Computed values

[r²SCAN with spin–orbit coupling] ZnAl2Se2S2 in C2, electrons: thermoelectric power (TEP) at 600 K with doping of 1e+18 per cubic centimetre = -450 uV/K, thermoelectric power (TEP) at 600 K with doping of 1e+19 per cubic centimetre = -259 uV/K, thermoelectric power (TEP) at 600 K with doping of 1e+20 per cubic centimetre = -124 uV/K
[HSE06 with spin–orbit coupling] Sr2Ge3O8 in C2/m, hole carriers: thermoelectric power (TEP) at 600 K with doping of 1e+18 per cubic centimetre = 807 uV/K, thermoelectric power (TEP) at 600 K with doping of 1e+19 per cubic centimetre = 609 uV/K, thermoelectric power (TEP) at 600 K with doping of 1e+20 per cubic centimetre = 410 uV/K, thermoelectric power (TEP) at 600 K with doping of 1e+21 per cubic centimetre = 210 uV/K
[r²SCAN with spin–orbit coupling] ordered Ge0.125Si0.875O2 in P3_121, hole carriers (remark: The holes are so heavy that they may hop rather than move in bands, which the calculation assumes): thermoelectric power (TEP) at 600 K with doping of 1e+18 per cubic centimetre = 848 uV/K, thermoelectric power (TEP) at 600 K with doping of 1e+19 per cubic centimetre = 650 uV/K, thermoelectric power (TEP) at 600 K with doping of 1e+20 per cubic centimetre = 452 uV/K, thermoelectric power (TEP) at 600 K with doping of 1e+21 per cubic centimetre = 258 uV/K
[HSE06 with spin–orbit coupling] MgGaRhO4 in Imma, electron carriers: thermoelectric power (TEP) at 600 K with doping of 1e+18 per cubic centimetre = -509 uV/K, thermoelectric power (TEP) at 600 K with doping of 1e+19 per cubic centimetre = -314 uV/K, thermoelectric power (TEP) at 600 K with doping of 1e+20 per cubic centimetre = -145 uV/K, thermoelectric power (TEP) at 600 K with doping of 1e+21 per cubic centimetre = -91 uV/K
[HSE06 with spin–orbit coupling] MgGa2SiAs4 in I-42m, electron carriers: thermoelectric power (TEP) at 600 K with doping of 1e+18 per cubic centimetre = -437 uV/K, thermoelectric power (TEP) at 600 K with doping of 1e+19 per cubic centimetre = -249 uV/K, thermoelectric power (TEP) at 600 K with doping of 1e+20 per cubic centimetre = -103 uV/K
[HSE06 with spin–orbit coupling] BaSrZn2O2Te2 in P3m1, electrons: thermoelectric power (TEP) at 600 K with doping of 1e+18 per cubic centimetre = -403 uV/K, thermoelectric power (TEP) at 600 K with doping of 1e+19 per cubic centimetre = -219 uV/K, thermoelectric power (TEP) at 600 K with doping of 1e+20 per cubic centimetre = -136 uV/K
[HSE06 hybrid DFT] hexagonal Dy(OH)3 in P63/m, holes: thermoelectric power (TEP) at 600 K with doping of 1e+18 per cubic centimetre = 634 uV/K, thermoelectric power (TEP) at 600 K with doping of 1e+19 per cubic centimetre = 437 uV/K, thermoelectric power (TEP) at 600 K with doping of 1e+20 per cubic centimetre = 248 uV/K, thermoelectric power (TEP) at 600 K with doping of 1e+21 per cubic centimetre = 114 uV/K
[r²SCAN with spin–orbit coupling] YNiSb in F-43m, electrons (remark: The undoped crystal's own electrons and holes change the coefficient by 10 μV/K or more up to 10¹⁹ per cm³ at 600 K and up to 10²⁰ at 900 K, and the second set's often at heavier doping and lower temperature too. Those values, of which some even have their sign reversed, hang on the gap, and on giving electrons and holes the same relaxation time. HSE06 gives these bands a gap of 0.39 eV): thermoelectric power (TEP) at 600 K with doping of 1e+18 per cubic centimetre = -6 uV/K, thermoelectric power (TEP) at 600 K with doping of 1e+19 per cubic centimetre = -343 uV/K, thermoelectric power (TEP) at 600 K with doping of 1e+20 per cubic centimetre = -294 uV/K, thermoelectric power (TEP) at 600 K with doping of 1e+21 per cubic centimetre = -113 uV/K
[HSE06 with spin–orbit coupling] pyrite-type platinum diphosphide in Pa-3, hole carriers: thermoelectric power (TEP) at 600 K with doping of 1e+18 per cubic centimetre = 624 uV/K, thermoelectric power (TEP) at 600 K with doping of 1e+19 per cubic centimetre = 426 uV/K, thermoelectric power (TEP) at 600 K with doping of 1e+20 per cubic centimetre = 234 uV/K, thermoelectric power (TEP) at 600 K with doping of 1e+21 per cubic centimetre = 79 uV/K
[HSE06 with spin–orbit coupling] HgP2 in R3m, hole carriers: thermoelectric power (TEP) at 600 K with doping of 1e+18 per cubic centimetre = 487 uV/K, thermoelectric power (TEP) at 600 K with doping of 1e+19 per cubic centimetre = 554 uV/K, thermoelectric power (TEP) at 600 K with doping of 1e+20 per cubic centimetre = 359 uV/K, thermoelectric power (TEP) at 600 K with doping of 1e+21 per cubic centimetre = 158 uV/K
[r²SCAN with spin–orbit coupling] Cu2HgGeTe2Se2 in C2, electron carriers (remark: The undoped crystal's own electrons and holes change the coefficient by 10 μV/K or more up to 10¹⁹ per cm³ at 300 K, up to 10¹⁹ at 600 K and up to 10²⁰ at 900 K, and the second set's often at heavier doping and lower temperature too. Those values hang on the overlap, and on giving electrons and holes the same relaxation time. r2SCAN can close a real gap. HSE06 gives these bands a gap of 0.34 eV): thermoelectric power (TEP) at 600 K with doping of 1e+18 per cubic centimetre = -69 uV/K, thermoelectric power (TEP) at 600 K with doping of 1e+19 per cubic centimetre = -89 uV/K, thermoelectric power (TEP) at 600 K with doping of 1e+20 per cubic centimetre = -95 uV/K
[r²SCAN with spin–orbit coupling] Th2Re2Si2C in C2/m, electrons (remark: The undoped crystal's own electrons and holes change the coefficient by 10 μV/K or more up to 10²¹ per cm³ at 300 K, up to 10²¹ at 600 K and up to 10²¹ at 900 K, and the second set's often at heavier doping and lower temperature too. Those values hang on the overlap, and on giving electrons and holes the same relaxation time. r2SCAN can close a real gap. HSE06 gives these bands no gap): thermoelectric power (TEP) at 600 K with doping of 1e+18 per cubic centimetre = -9 uV/K, thermoelectric power (TEP) at 600 K with doping of 1e+19 per cubic centimetre = -9 uV/K, thermoelectric power (TEP) at 600 K with doping of 1e+20 per cubic centimetre = -12 uV/K, thermoelectric power (TEP) at 600 K with doping of 1e+21 per cubic centimetre = -32 uV/K
[HSE06 with spin–orbit coupling] silver zinc tin sulfide in I-4, hole carriers: thermoelectric power (TEP) at 600 K with doping of 1e+18 per cubic centimetre = 650 uV/K, thermoelectric power (TEP) at 600 K with doping of 1e+19 per cubic centimetre = 453 uV/K, thermoelectric power (TEP) at 600 K with doping of 1e+20 per cubic centimetre = 268 uV/K, thermoelectric power (TEP) at 600 K with doping of 1e+21 per cubic centimetre = 123 uV/K
[HSE06 with spin–orbit coupling] Mg2Al2S5 in P-3m1, hole carriers: thermoelectric power (TEP) at 600 K with doping of 1e+18 per cubic centimetre = 696 uV/K, thermoelectric power (TEP) at 600 K with doping of 1e+19 per cubic centimetre = 498 uV/K, thermoelectric power (TEP) at 600 K with doping of 1e+20 per cubic centimetre = 301 uV/K, thermoelectric power (TEP) at 600 K with doping of 1e+21 per cubic centimetre = 104 uV/K
[r²SCAN with spin–orbit coupling] Pb2As3O6Br in P2_1/m, hole carriers: thermoelectric power (TEP) at 600 K with doping of 1e+18 per cubic centimetre = 725 uV/K, thermoelectric power (TEP) at 600 K with doping of 1e+19 per cubic centimetre = 527 uV/K, thermoelectric power (TEP) at 600 K with doping of 1e+20 per cubic centimetre = 329 uV/K, thermoelectric power (TEP) at 600 K with doping of 1e+21 per cubic centimetre = 136 uV/K
[HSE06 with spin–orbit coupling] potassium stannate trihydrate in R-3, hole carriers (remark: The holes are so heavy that they may hop rather than move in bands, which the calculation assumes): thermoelectric power (TEP) at 600 K with doping of 1e+18 per cubic centimetre = 838 uV/K, thermoelectric power (TEP) at 600 K with doping of 1e+19 per cubic centimetre = 640 uV/K, thermoelectric power (TEP) at 600 K with doping of 1e+20 per cubic centimetre = 441 uV/K, thermoelectric power (TEP) at 600 K with doping of 1e+21 per cubic centimetre = 243 uV/K
[HSE06 with spin–orbit coupling] Ca3InP3 in Pnma, hole carriers: thermoelectric power (TEP) at 600 K with doping of 1e+18 per cubic centimetre = 570 uV/K, thermoelectric power (TEP) at 600 K with doping of 1e+19 per cubic centimetre = 373 uV/K, thermoelectric power (TEP) at 600 K with doping of 1e+20 per cubic centimetre = 190 uV/K, thermoelectric power (TEP) at 600 K with doping of 1e+21 per cubic centimetre = 61 uV/K
[HSE06 with spin–orbit coupling] CaAgBiF6 in P4_2nm, electron carriers (remark: The electrons are so heavy that they may hop rather than move in bands, which the calculation assumes): thermoelectric power (TEP) at 600 K with doping of 1e+18 per cubic centimetre = -797 uV/K, thermoelectric power (TEP) at 600 K with doping of 1e+19 per cubic centimetre = -599 uV/K, thermoelectric power (TEP) at 600 K with doping of 1e+20 per cubic centimetre = -400 uV/K, thermoelectric power (TEP) at 600 K with doping of 1e+21 per cubic centimetre = -199 uV/K
[HSE06 with spin–orbit coupling] chalcopyrite In0.5Ga0.5P, electron carriers: thermoelectric power (TEP) at 600 K with doping of 1e+18 per cubic centimetre = -324 uV/K, thermoelectric power (TEP) at 600 K with doping of 1e+19 per cubic centimetre = -169 uV/K, thermoelectric power (TEP) at 600 K with doping of 1e+20 per cubic centimetre = -162 uV/K
[HSE06 with spin–orbit coupling] MgGa2SiN4 in I-42m, electron carriers: thermoelectric power (TEP) at 600 K with doping of 1e+18 per cubic centimetre = -427 uV/K, thermoelectric power (TEP) at 600 K with doping of 1e+19 per cubic centimetre = -235 uV/K, thermoelectric power (TEP) at 600 K with doping of 1e+20 per cubic centimetre = -84 uV/K
[HSE06 with spin–orbit coupling] CaBi6V4O20 in P-1, holes: thermoelectric power (TEP) at 600 K with doping of 1e+18 per cubic centimetre = 716 uV/K, thermoelectric power (TEP) at 600 K with doping of 1e+19 per cubic centimetre = 517 uV/K, thermoelectric power (TEP) at 600 K with doping of 1e+20 per cubic centimetre = 318 uV/K, thermoelectric power (TEP) at 600 K with doping of 1e+21 per cubic centimetre = 112 uV/K
[r²SCAN with spin–orbit coupling] Ag2MgSnS4 in P-42m, holes (remark: The undoped crystal's own electrons and holes change the coefficient by 10 μV/K or more up to 10¹⁹ per cm³ at 900 K, and the second set's often at heavier doping and lower temperature too. Those values hang on the gap, and on giving electrons and holes the same relaxation time. r2SCAN usually makes a gap too narrow. HSE06 gives these bands a gap of 1.58 eV): thermoelectric power (TEP) at 600 K with doping of 1e+18 per cubic centimetre = 724 uV/K, thermoelectric power (TEP) at 600 K with doping of 1e+19 per cubic centimetre = 527 uV/K, thermoelectric power (TEP) at 600 K with doping of 1e+20 per cubic centimetre = 333 uV/K, thermoelectric power (TEP) at 600 K with doping of 1e+21 per cubic centimetre = 164 uV/K
[HSE06 with spin–orbit coupling] BaAgAuGeSe4 in C2, holes: thermoelectric power (TEP) at 600 K with doping of 1e+18 per cubic centimetre = 459 uV/K, thermoelectric power (TEP) at 600 K with doping of 1e+19 per cubic centimetre = 265 uV/K, thermoelectric power (TEP) at 600 K with doping of 1e+20 per cubic centimetre = 101 uV/K
[HSE06 with spin–orbit coupling] CuMgInTe3 in Cm, electron carriers: thermoelectric power (TEP) at 600 K with doping of 1e+18 per cubic centimetre = -402 uV/K, thermoelectric power (TEP) at 600 K with doping of 1e+19 per cubic centimetre = -234 uV/K, thermoelectric power (TEP) at 600 K with doping of 1e+20 per cubic centimetre = -127 uV/K
[r²SCAN with spin–orbit coupling] 1T-platinum disulfide in P-3m1, hole carriers (remark: The undoped crystal's own electrons and holes change the coefficient by 10 μV/K or more up to 10¹⁸ per cm³ at 600 K and up to 10¹⁹ at 900 K, and the second set's often at heavier doping and lower temperature too. Those values, of which some even have their sign reversed, hang on the gap, and on giving electrons and holes the same relaxation time. r2SCAN usually makes a gap too narrow. HSE06 gives these bands a gap of 1.30 eV): thermoelectric power (TEP) at 600 K with doping of 1e+18 per cubic centimetre = 698 uV/K, thermoelectric power (TEP) at 600 K with doping of 1e+19 per cubic centimetre = 518 uV/K, thermoelectric power (TEP) at 600 K with doping of 1e+20 per cubic centimetre = 320 uV/K, thermoelectric power (TEP) at 600 K with doping of 1e+21 per cubic centimetre = 137 uV/K
[HSE06 with spin–orbit coupling] perovskite calcium hafnium sulfide, hole carriers: thermoelectric power (TEP) at 600 K with doping of 1e+18 per cubic centimetre = 544 uV/K, thermoelectric power (TEP) at 600 K with doping of 1e+19 per cubic centimetre = 350 uV/K, thermoelectric power (TEP) at 600 K with doping of 1e+20 per cubic centimetre = 185 uV/K, thermoelectric power (TEP) at 600 K with doping of 1e+21 per cubic centimetre = 91 uV/K
[HSE06 with spin–orbit coupling] SbO(PO4) in C2/c, hole carriers: thermoelectric power (TEP) at 600 K with doping of 1e+18 per cubic centimetre = 814 uV/K, thermoelectric power (TEP) at 600 K with doping of 1e+19 per cubic centimetre = 615 uV/K, thermoelectric power (TEP) at 600 K with doping of 1e+20 per cubic centimetre = 418 uV/K, thermoelectric power (TEP) at 600 K with doping of 1e+21 per cubic centimetre = 226 uV/K
[r²SCAN with spin–orbit coupling] KBiP2S6 in P2_1, electron carriers: thermoelectric power (TEP) at 600 K with doping of 1e+18 per cubic centimetre = -701 uV/K, thermoelectric power (TEP) at 600 K with doping of 1e+19 per cubic centimetre = -502 uV/K, thermoelectric power (TEP) at 600 K with doping of 1e+20 per cubic centimetre = -303 uV/K, thermoelectric power (TEP) at 600 K with doping of 1e+21 per cubic centimetre = -98 uV/K
[HSE06 with spin–orbit coupling] TlAgSe in Pnma, electron carriers: thermoelectric power (TEP) at 600 K with doping of 1e+18 per cubic centimetre = -525 uV/K, thermoelectric power (TEP) at 600 K with doping of 1e+19 per cubic centimetre = -332 uV/K, thermoelectric power (TEP) at 600 K with doping of 1e+20 per cubic centimetre = -164 uV/K, thermoelectric power (TEP) at 600 K with doping of 1e+21 per cubic centimetre = -73 uV/K
[HSE06 with spin–orbit coupling] tungsten diselenide in P-6m2, hole carriers: thermoelectric power (TEP) at 600 K with doping of 1e+18 per cubic centimetre = 625 uV/K, thermoelectric power (TEP) at 600 K with doping of 1e+19 per cubic centimetre = 428 uV/K, thermoelectric power (TEP) at 600 K with doping of 1e+20 per cubic centimetre = 237 uV/K, thermoelectric power (TEP) at 600 K with doping of 1e+21 per cubic centimetre = 68 uV/K
[HSE06 with spin–orbit coupling] silica in Fd-3m, hole carriers: thermoelectric power (TEP) at 600 K with doping of 1e+18 per cubic centimetre = 813 uV/K, thermoelectric power (TEP) at 600 K with doping of 1e+19 per cubic centimetre = 614 uV/K, thermoelectric power (TEP) at 600 K with doping of 1e+20 per cubic centimetre = 416 uV/K, thermoelectric power (TEP) at 600 K with doping of 1e+21 per cubic centimetre = 217 uV/K
[HSE06 hybrid DFT] KPrTe2 in R-3m, electron carriers: thermoelectric power (TEP) at 600 K with doping of 1e+18 per cubic centimetre = -613 uV/K, thermoelectric power (TEP) at 600 K with doping of 1e+19 per cubic centimetre = -416 uV/K, thermoelectric power (TEP) at 600 K with doping of 1e+20 per cubic centimetre = -225 uV/K, thermoelectric power (TEP) at 600 K with doping of 1e+21 per cubic centimetre = -79 uV/K